Simulation summary

Within r²SCAN, the (100) surface of LiInNb3Cl9 (space group P-1) (ending in Li over In) is found to have a calculated surface gap of 1.02 eV.
The point defect O_i in BaIn2O4 (space group P21/c, #14) was studied in HSE (remark: further charges may be stable), where its charge-state transition level (-2/0) referenced to the VBM equals 1.95 eV and its charge-state transition level (-2/0) under the CBM equals 0.83 eV.
Within r²SCAN, the Sc2Ir5SiB2 (311) surface (space group P4/mbm, #127) (terminated by a half-occupied layer of Ir, with B beneath) is found to have an average surface stress (fxx + fyy)/2 (positive in tension) of 2.9 N/m.
The point defect V_Ga in Ga3AlN4 (space group Pm, #6) (Wyck. 1a, frac. coords. 0.5 0 0.67) was studied in r2SCAN with HSE06 band edges, where its no. of unpaired electrons for defect charge +3 equals 0.00, its no. of unpaired electrons for defect charge +1 equals 0.00, its no. of unpaired electrons for defect charge 0 equals 3, its no. of unpaired electrons for defect charge -1 equals 2, its no. of unpaired electrons for defect charge -2 equals 1 and its no. of unpaired electrons for defect charge -3 equals 0.00.
the Rh6Sn5B2 (10-10) surface (space group P-62m, #189) (Sn-terminated, with Sn and 2 Rh beneath) was studied in r²SCAN, where its electron work function equals 4.60 eV.
The point defect V_O in CsSb(PO4)2 (space group P-3, #147) (Wyckoff position 2d (1/3, 2/3, 0.15)) was studied in DD-RSH-CAM (remark: further charges may be stable), where its charge-state transition level (+1/+2) referenced to the VBM equals 3.43 eV, its charge-state transition level (+1/+2) under the CBM equals 4.65 eV, its charge-state transition level (0/+1) referenced to the VBM equals 4.07 eV and its charge-state transition level (0/+1) under the CBM equals 4.01 eV.
The (10-11) surface of ErMg2 (space group P63/mmc) (ending in half a plane of Mg over 2 Mg) was studied in r²SCAN, where its electron work function equals 3.51 eV.
Within r2SCAN with HSE06 band edges, the point defect Mg_Ti in lithium niobate-type MgTiO3 is found to have a zero-phonon transition energy for electron capture by the q = -1 defect of 3.63 eV, a reorganization energy for electron capture by the q = -1 defect of 1.23 eV, an average vibrational quantum for electron capture by a centre of charge -1 of 62 meV, a lower bound on the HR factor for electron capture at charge -1 of 19.9, a classical energy barrier to non-radiative electron capture by the defect in charge state -1 of 1.17 eV and a peak photon energy emitted if electron capture by the -1 charge state is radiative of 2.40 eV.
Within r2SCAN with HSE06 band edges, F on O's site in monoclinic HfO2 (space group P21/c) (site 4e at 0.43 0.17 0.66, in the growth that favours it most) is found to have a formation energy (EF = Eg/2) of -1.51 eV.
Within HSE, the Ca3AsBr3 (310) surface (space group Pm-3m, #221) (terminated by CaAs (out of CaAsBr), with a half-occupied layer of Ca2Br2, CaAs (out of CaAsBr) and Ca2Br2 beneath, from the bulk band edges) is found to have an ionization potential of 4.97 eV.
the double perovskite Sr2ScSbO6 (001) surface (space group P21/c, #14) (terminated by 2 O, with ScSb beneath, from the bulk band edges) was studied in r²SCAN, where its CBM depth below vacuum equals 1.57 eV.
The N_O–Li_Zn pair in InGaZnO4 (space group P2/m, #10) (chemically ordered alloy) was studied in r²SCAN (remark: N_O(+4) may not be converged), where its complex binding energy for Li_Zn′ + N_O•••• -> (Li_Zn–N_O)••• (> 0 is attractive) equals 1.03 eV.
Within r2SCAN+rVV10, the (110) surface of rock-salt LaAs (space group Fm-3m) (ending in half a plane of LaAs over LaAs) is found to have a displacement of surface lanthanum atoms away from the middle of the slab of -0.22 Å and a displacement of surface arsenic atoms away from the middle of the slab of -0.15 Å.
Within r2SCAN+rVV10 with HSE06 band edges, F on Se's site in In2Se3 (space group Cc) (site 4a at 0.12 0.42 0.35) is found to have a no. of unpaired electrons for defect charge +1 of 0.00, a no. of unpaired electrons for defect charge 0 of 1 and a no. of unpaired electrons for defect charge -1 of 0.00.
Within HSE, Si vacancy in Mg2Si2AsP3 (space group C2) is found to have a charge-state transition level (+1/+2) referenced to the VBM of 0.73 eV, a charge-state transition level (+1/+2) under the CBM of 1.20 eV, a charge-state transition level (0/+1) referenced to the VBM of 0.80 eV, a charge-state transition level (0/+1) under the CBM of 1.13 eV, a charge-state transition level (-2/0) referenced to the VBM of 1.91 eV and a charge-state transition level (-2/0) under the CBM of 0.02 eV.
Within r2SCAN+rVV10, the MgInBr3 (100) surface (space group Pnma, #62) (In-terminated, with Br, Br, Mg, In, Br, Br and Mg beneath) is found to have a calculated surface gap of 1.72 eV.
Within HSE, TiOCl (space group Pmmn, #59) is found to have a calculated band gap energy Eg of the free-standing monolayer of 2.36 eV.
Within r²SCAN, AgRhF6 (space group P-1) is found to have an E_form of -1.59 eV/atom.
Ba2TiGe2O8 (space group P4bm, #100) was studied in r²SCAN, where its E_form equals -2.70 eV/atom.
Within r²SCAN, the (110) surface of half-Heusler MgCuBi (space group F-43m) (ending in MgCuBi over MgCuBi) is found to have a displacement of surface magnesium atoms away from the middle of the slab of -0.15 Å, a displacement of surface copper atoms away from the middle of the slab of -0.15 Å and a displacement of surface bismuth atoms away from the middle of the slab of 0.17 Å.
The V_O–F_O pair in Si2N2O (space group Cmc21, #36) was studied in PBE0 (remark: at or just beyond a band edge in HSE06), where its charge-state transition level (-3/-2) referenced to the VBM equals 7.11 eV and its charge-state transition level (-3/-2) under the CBM equals 0.25 eV.
The Mg_Al–Ga_Al pair in α-Al2O3 was studied in PBE0 (remark: some electrons of Ga_Al–Mg_Al(-3) may be the host's own), where its charge-state transition level (-3/-1) referenced to the VBM equals 8.25 eV.
Within r²SCAN, one lanthanum and one zinc atom with their lattice sites swapped in LaZn3As3 (space group Pnma, #62) (charge: 0) (remark: ends as another defect, in which an exchanged atom lies far from the site that it was given) is found to have a close anti-site pair energy of 1.73 eV.
the UNi2B2C (112) surface (space group I4/mmm, #139) (B-terminated, with UNi2C beneath) was studied in r²SCAN, where its surface energy per unit area equals 1.85 J/m².
Within r²SCAN, the (010) surface of Y2MnS4 (space group Cmc21) (ending in S over S and Y, from the bulk band edges) is found to have a CBM depth below vacuum of 4.69 eV.
The point defect Mg_Al in AlV3O9 (space group C2/c, #15) (growth conditions giving the lowest defect formation energy) was studied in r2SCAN with HSE06 band edges, where its formation energy (EF = Eg/2) equals 1.05 eV.
Within r²SCAN, MnGa (space group R-3m, #166) is found to have a calculated band gap Eg of 0.00 eV.
Within r²SCAN, the CsUVO6 (021) surface (space group P21/c, #14) (terminated by a half-occupied layer of O, with Cs beneath, from the bulk band edges) is found to have an ionization potential of 6.36 eV.
the MgNi2O4 (101) surface (space group I41/a, #88) (terminated by 2 O, with 3 Ni beneath, from the bulk band edges) was studied in r²SCAN, where its CBM depth below vacuum equals 6.70 eV.
N on S's site in AgInTeS (space group Cc) (in the growth that favours it most) was studied in r2SCAN+rVV10 with HSE06 band edges, where its E_f(q = 0, EF = E_VBM) equals 3.56 eV and its E_f(q = -1, EF = E_VBM) equals 3.60 eV.
Within r²SCAN, a statistically disordered mixed crystal of Hf0.5Ti0.5Si (space group Pnma, #62) is found to have an E_mix of 20.5 meV atom⁻¹, a regular-solution interaction parameter of 0.164 eV per shared site, a density ρ of 7.38 g/cm3 and a relative volume deviation from Vegard's law of 0.6 %.
Within DD-RSH-CAM, the point defect V_O in Sr3W2O9 (space group C2/c, #15) (site (0.16, 0.01, 0.41), multiplicity 8, Wyckoff letter f) (remark: further charges may be stable) is found to have a charge-state transition level (+1/+2) referenced to the VBM of 4.39 eV, a charge-state transition level (+1/+2) under the CBM of 1.07 eV, a charge-state transition level (0/+1) referenced to the VBM of 4.62 eV and a charge-state transition level (0/+1) under the CBM of 0.83 eV.